Calculated properties

We ran RPBE on high-Σ asymmetric grain boundary in fcc Cu (Σ75, 52.2°, planes (3 -4 0)/(2 -11 10)) with interstitial N (site no. 1 of 90 in order of increasing energy from a machine-learning potential, 1.04 solutes per nm²) (remark: not checked against measurements) and found that its segregation energy relative to the most stable bulk Cu site (negative = bound) is -0.58 eV.